Calculated properties

transition-state theory with Eckart tunneling on ωB97M-V//ωB97X-D3(BJ) predicts that the gas-phase reaction CH3C(O)OH + cyclo[OSiH2OSiH2] → CH3C(O)OSiH2OSiH2OH (second reactant: a molecular model of a siloxane ring of two Si; surface modeled: silica) (remark: not checked against measurements; overstated, as the saddle lies below the reactants) has a log10 P<sub>rxn</sub> (per collision, T = 100 °C, high-pressure limit) of -1.6, a log10 P<sub>rxn</sub> (per collision, T = 200 °C, high-pressure limit) of -2.4, a log10 P<sub>rxn</sub> (per collision, T = 300 °C, high-pressure limit) of -2.9 and a log10 P<sub>rxn</sub> (per collision, T = 400 °C, high-pressure limit) of -3.3. transition-state theory with Eckart tunneling on ωB97M-V//ωB97X-D3(BJ) predicts that the gas-phase reaction Si(CH3)2(N(CH3)2)2 + SiH(OSiH3)3 → Si(CH3)2(N(CH3)2)(Si(OSiH3)3) + HN(CH3)2 (second reactant: a molecular model of a hydride; surface modeled: silica) (remark: not checked against measurements) has a log10 P<sub>rxn</sub> (per collision, T = 100 °C, high-pressure limit) of -33.1, a log10 P<sub>rxn</sub> (per collision, T = 200 °C, high-pressure limit) of -27.5, a log10 P<sub>rxn</sub> (per collision, T = 300 °C, high-pressure limit) of -23.8 and a log10 P<sub>rxn</sub> (per collision, T = 400 °C, high-pressure limit) of -21.3. transition-state theory with Eckart tunneling on ωB97M-V//ωB97X-D3(BJ) gives the gas-phase ligand exchange Ir(MeCp)(chd) + AlCl3 → Ir(chd)Cl + Al(MeCp)Cl2 (chd: 1,3-cyclohexadiene) (remark: not checked against measurements; in ωB97M-V at 300 °C it's limited by the products' separation, so only an upper bound) a log10 P<sub>rxn</sub> (per collision, T = 100 °C, high-pressure limit) of -20.4, a log10 P<sub>rxn</sub> (per collision, T = 200 °C, high-pressure limit) of -15.8, a log10 P<sub>rxn</sub> (per collision, T = 300 °C, high-pressure limit) of -12.8 and a log10 P<sub>rxn</sub> (per collision, T = 400 °C, high-pressure limit) of -10.7. transition-state theory on r²SCAN+rVV10 predicts that the reaction [Cl]* + Ru(EtCp)2 → EtCp* + [Cl]Ru(EtCp) (Ru(EtCp)2 = bis(ethylcyclopentadienyl)ruthenium) at a full inhibitor layer of trichloro(propyl)silane (bound by Si(nPr)Cl3 → SiC3H7Cl2* + Cl*; 1.7 per nm²), less one molecule per cell, on bare TiN(100) slab (10 Pa gas pressure, 1.78 nm² cell) (remark: not checked against measurements; no saddle was found; the products lie above the transition state; with estimated vibrations) has a base-10 logarithm of the reactive sticking coefficient, 250 °C of -30.1. transition-state theory on rev-vdW-DF2//r²SCAN+rVV10 predicts that the reaction WOCl4 → WOCl* + Cl* + Cl* + Cl* (in which further bonds part too) on W(110) (clean surface) (10 Pa gas pressure, 1.13 nm² cell) (remark: this method missed its lab check on sticking probabilities; an upper limit; no saddle was found) has a base-10 logarithm of the reactive sticking coefficient, 250 °C of 0.0. transition-state theory with Eckart tunneling on ωB97M-V//ωB97X-D3(BJ) gives the gas-phase silylation BBr3 + Si2H6 → BBr2SiH3 + SiH3Br (remark: not checked against measurements) a log10 P<sub>rxn</sub> (per collision, T = 100 °C, high-pressure limit) of -24.2, a log10 P<sub>rxn</sub> (per collision, T = 200 °C, high-pressure limit) of -20.3, a log10 P<sub>rxn</sub> (per collision, T = 300 °C, high-pressure limit) of -17.7 and a log10 P<sub>rxn</sub> (per collision, T = 400 °C, high-pressure limit) of -15.9. transition-state theory with Eckart tunneling on ωB97M-V//ωB97X-D3(BJ) gives the homogeneous gas reaction in which NbBr<sub>5</sub> and Al(C<sub>2</sub>H<sub>5</sub>)<sub>3</sub> swap ligands to yield Nb(C<sub>2</sub>H<sub>5</sub>)Br<sub>4</sub> and Al(C<sub>2</sub>H<sub>5</sub>)<sub>2</sub>Br (remark: not checked against measurements; overstated, as the saddle lies below the reactants) a log10 P<sub>rxn</sub> (per collision, T = 100 °C, high-pressure limit) of 0.0, a log10 P<sub>rxn</sub> (per collision, T = 200 °C, high-pressure limit) of -0.1, a log10 P<sub>rxn</sub> (per collision, T = 300 °C, high-pressure limit) of -0.7 and a log10 P<sub>rxn</sub> (per collision, T = 400 °C, high-pressure limit) of -1.5. transition-state theory with Eckart tunneling on ωB97M-V//ωB97X-D3(BJ) predicts that the gas-phase reaction Mo(N(CH3)2)4 + SiH3NHSiH3 → Mo(N(SiH3)2)(N(CH3)2)3 + HN(CH3)2 (second reactant: a molecular model of an imide bridge; surface modeled: silicon nitride) (remark: not checked against measurements) has a log10 P<sub>rxn</sub> (per collision, T = 100 °C, high-pressure limit) of -12.7, a log10 P<sub>rxn</sub> (per collision, T = 200 °C, high-pressure limit) of -11.5, a log10 P<sub>rxn</sub> (per collision, T = 300 °C, high-pressure limit) of -10.6 and a log10 P<sub>rxn</sub> (per collision, T = 400 °C, high-pressure limit) of -9.9. transition-state theory on optB88-vdW//r²SCAN+rVV10 gives the reaction [C4H9S]* + MoCl5 → Cl* + [C4H9S]MoCl4 at a full inhibitor layer of butanethiol (bound by BuSH + OH* → C4H9S* + H2O; 5.7 per nm²), less one molecule per cell, on OH-terminated wz-CoO(0001), 5.7 bridge-bonded OH per nm², a model for cobalt's native oxide (10 Pa gas pressure, 1.40 nm² cell) (remark: not checked against measurements; from a constrained structure, not a true saddle; its electronic state is in doubt; the top may be a constrained point on the way into the layer; this method nearly closes the oxide's gap; with estimated vibrations) a base-10 logarithm of the reactive sticking coefficient, 400 °C of -7.0. transition-state theory with Eckart tunneling on ωB97M-V//ωB97X-D3(BJ) predicts that the gas-phase reaction HCl + SiH(OSiH3)3 → H2 + SiCl(OSiH3)3 (second reactant: a molecular model of a hydride; surface modeled: silica) (remark: not checked against measurements) has a log10 P<sub>rxn</sub> (per collision, T = 100 °C, high-pressure limit) of -23.0, a log10 P<sub>rxn</sub> (per collision, T = 200 °C, high-pressure limit) of -19.0, a log10 P<sub>rxn</sub> (per collision, T = 300 °C, high-pressure limit) of -16.4 and a log10 P<sub>rxn</sub> (per collision, T = 400 °C, high-pressure limit) of -14.5. transition-state theory with Eckart tunneling on ωB97M-V//ωB97X-D3(BJ) gives the homogeneous gas-phase protolytic reaction between Ir(CH<sub>2</sub>CHCH<sub>2</sub>)(CO)<sub>3</sub> and CH<sub>3</sub>OH producing Ir(CH<sub>3</sub>O)(CO)<sub>3</sub> and CH<sub>3</sub>CHCH<sub>2</sub> (remark: this method missed its lab check on rates) a log10 P<sub>rxn</sub> (per collision, T = 100 °C, high-pressure limit) of -17.1, a log10 P<sub>rxn</sub> (per collision, T = 200 °C, high-pressure limit) of -14.7, a log10 P<sub>rxn</sub> (per collision, T = 300 °C, high-pressure limit) of -13.1 and a log10 P<sub>rxn</sub> (per collision, T = 400 °C, high-pressure limit) of -11.9. transition-state theory with Eckart tunneling on ωB97M-V//ωB97X-D3(BJ) gives the homogeneous gas reaction in which Rh(CH<sub>2</sub>CHCH<sub>2</sub>)<sub>3</sub> and SiH<sub>2</sub>Cl<sub>2</sub> swap ligands to yield RhH(CH<sub>2</sub>CHCH<sub>2</sub>)<sub>2</sub> and SiHCl<sub>2</sub>CH<sub>2</sub>CHCH<sub>2</sub> (remark: not checked against measurements; part of the path wasn't followed, so the barrier may be higher) a log10 P<sub>rxn</sub> (per collision, T = 100 °C, high-pressure limit) of -16.6, a log10 P<sub>rxn</sub> (per collision, T = 200 °C, high-pressure limit) of -14.4, a log10 P<sub>rxn</sub> (per collision, T = 300 °C, high-pressure limit) of -12.9 and a log10 P<sub>rxn</sub> (per collision, T = 400 °C, high-pressure limit) of -11.9. transition-state theory with Eckart tunneling on ωB97M-V//ωB97X-D3(BJ) predicts that the gas-phase abstraction CuCl + SiH3 → Cu + SiH3Cl (remark: not checked against measurements; in ωB97M-V at 300 °C it's limited by collisions, so only an upper bound; overstated, as the saddle lies below the reactants) has a log10 P<sub>rxn</sub> (per collision, T = 100 °C, high-pressure limit) of 0.0, a log10 P<sub>rxn</sub> (per collision, T = 200 °C, high-pressure limit) of 0.0, a log10 P<sub>rxn</sub> (per collision, T = 300 °C, high-pressure limit) of 0.0 and a log10 P<sub>rxn</sub> (per collision, T = 400 °C, high-pressure limit) of 0.0. transition-state theory with Eckart tunneling on ωB97M-V//ωB97X-D3(BJ) gives the gas-phase abstraction ZnCl2 + SiH3 → ZnCl + SiH3Cl a log10 P<sub>rxn</sub> (per collision, T = 100 °C, high-pressure limit) of -4.2, a log10 P<sub>rxn</sub> (per collision, T = 200 °C, high-pressure limit) of -4.0, a log10 P<sub>rxn</sub> (per collision, T = 300 °C, high-pressure limit) of -3.8 and a log10 P<sub>rxn</sub> (per collision, T = 400 °C, high-pressure limit) of -3.7. transition-state theory on optB88-vdW//r²SCAN+rVV10 gives the reaction C5H7O2* + H2 → Hacac + H* at a full inhibitor layer of acetylacetone (enol) (bound by Hacac + OH* → C5H7O2* + H2O; 3.3 per nm²) on non-crystalline HfO<sub>2</sub> with 6.7 surface OH groups per square nanometer (10 Pa gas pressure, 1.19 nm² cell) (remark: r2SCAN+rVV10 missed its lab check on layers' densities and losses; a lower path may exist; no saddle was found; one patch of a glass that a learned potential made) a base-10 logarithm of the reactive sticking coefficient, 250 °C of -20.9. transition-state theory on rev-vdW-DF2//r²SCAN+rVV10 predicts that the reaction CoCp2 → C10H9Co* + H* (by C-H scission; CoCp2 = bis(cyclopentadienyl)cobalt) at a full inhibitor layer of (dimethylamino)trimethylsilane (bound by SiMe3(NMe2) → SiC5H14N* + ½ H2; 2.0 per nm²) on Co(0001) (clean surface) (10 Pa gas pressure, 1.47 nm² cell) (remark: not checked against measurements; the inhibitors move aside, over an unknown barrier; with estimated vibrations) has a base-10 logarithm of the reactive sticking coefficient, 250 °C of -2.8. transition-state theory on r²SCAN+rVV10 predicts that the reaction MoOCl4 → MoOCl3* + Cl* on Cu(100) (clean surface) (10 Pa gas pressure, 1.01 nm² cell) (remark: this method missed its lab check on sticking probabilities; an upper limit; no saddle was found) has a base-10 logarithm of the reactive sticking coefficient, 250 °C of 0.0. transition-state theory with Eckart tunneling on ωB97M-V//ωB97X-D3(BJ) predicts that the gas-phase ligand exchange Al(CH3)2Cl + SiH2Cl2 → AlH(CH3)Cl + SiHCl2CH3 (remark: not checked against measurements) has a log10 P<sub>rxn</sub> (per collision, T = 100 °C, high-pressure limit) of -18.2, a log10 P<sub>rxn</sub> (per collision, T = 200 °C, high-pressure limit) of -15.7, a log10 P<sub>rxn</sub> (per collision, T = 300 °C, high-pressure limit) of -14.1 and a log10 P<sub>rxn</sub> (per collision, T = 400 °C, high-pressure limit) of -12.9. transition-state theory with Eckart tunneling on ωB97M-V//ωB97X-D3(BJ) gives the gas-phase reaction Hf(CH3O)3Cp + B(OH)(OSiH3)2 → Hf(OB(OSiH3)2)(CH3O)2Cp + CH3OH (second reactant: a molecular model of boron's hydroxyl; surface modeled: silica) (remark: not checked against measurements; overstated, as the saddle lies below the reactants) a log10 P<sub>rxn</sub> (per collision, T = 100 °C, high-pressure limit) of -5.3, a log10 P<sub>rxn</sub> (per collision, T = 200 °C, high-pressure limit) of -5.9, a log10 P<sub>rxn</sub> (per collision, T = 300 °C, high-pressure limit) of -6.3 and a log10 P<sub>rxn</sub> (per collision, T = 400 °C, high-pressure limit) of -6.5. transition-state theory on rev-vdW-DF2//r²SCAN+rVV10 gives the reaction MoO2Cl2 → MoO2Cl* + Cl* at a full inhibitor layer of pivalic acid (bound by tBuCOOH → C5H9O* + O* + ½ H2; 2.6 per nm²), less one molecule per cell, on Mo(110) (clean surface) (10 Pa gas pressure, 1.54 nm² cell) (remark: not checked against measurements; an upper limit; with estimated vibrations) a base-10 logarithm of the reactive sticking coefficient, 400 °C of 0.0. transition-state theory with Eckart tunneling on ωB97M-V//ωB97X-D3(BJ) predicts that the homogeneous gas reaction in which BCl<sub>3</sub> and Al(CH<sub>3</sub>)<sub>3</sub> swap ligands to yield BCl<sub>2</sub>CH<sub>3</sub> and Al(CH<sub>3</sub>)<sub>2</sub>Cl (remark: not checked against measurements; overstated, as the saddle lies below the reactants) has a log10 P<sub>rxn</sub> (per collision, T = 100 °C, high-pressure limit) of -5.8, a log10 P<sub>rxn</sub> (per collision, T = 200 °C, high-pressure limit) of -5.7, a log10 P<sub>rxn</sub> (per collision, T = 300 °C, high-pressure limit) of -5.5 and a log10 P<sub>rxn</sub> (per collision, T = 400 °C, high-pressure limit) of -5.4. transition-state theory with Eckart tunneling on ωB97M-V//ωB97X-D3(BJ) predicts that the homogeneous gas reaction in which ZrF<sub>4</sub> and Si<sub>2</sub>H<sub>6</sub> swap ligands to yield ZrHF<sub>3</sub> and SiH<sub>3</sub>SiH<sub>2</sub>F (remark: not checked against measurements) has a log10 P<sub>rxn</sub> (per collision, T = 100 °C, high-pressure limit) of -17.7, a log10 P<sub>rxn</sub> (per collision, T = 200 °C, high-pressure limit) of -15.0, a log10 P<sub>rxn</sub> (per collision, T = 300 °C, high-pressure limit) of -13.2 and a log10 P<sub>rxn</sub> (per collision, T = 400 °C, high-pressure limit) of -11.9. transition-state theory with Eckart tunneling on ωB97M-V//ωB97X-D3(BJ) predicts that the gas-phase protolysis Ir(acac)(cod) + HI → Ir(cod)I + Hacac (Hacac: acetylacetone (enol), acac: acetylacetonate, cod: 1,5-cyclooctadiene) (remark: this method missed its lab check on rates) has a log10 P<sub>rxn</sub> (per collision, T = 100 °C, high-pressure limit) of -7.6, a log10 P<sub>rxn</sub> (per collision, T = 200 °C, high-pressure limit) of -6.9, a log10 P<sub>rxn</sub> (per collision, T = 300 °C, high-pressure limit) of -6.4 and a log10 P<sub>rxn</sub> (per collision, T = 400 °C, high-pressure limit) of -6.1. transition-state theory with Eckart tunneling on ωB97M-V//ωB97X-D3(BJ) gives the gas-phase silylation TaF5 + Si2H6 → Ta(SiH3)F4 + SiH3F (remark: not checked against measurements) a log10 P<sub>rxn</sub> (per collision, T = 100 °C, high-pressure limit) of -20.1, a log10 P<sub>rxn</sub> (per collision, T = 200 °C, high-pressure limit) of -17.0, a log10 P<sub>rxn</sub> (per collision, T = 300 °C, high-pressure limit) of -14.9 and a log10 P<sub>rxn</sub> (per collision, T = 400 °C, high-pressure limit) of -13.4.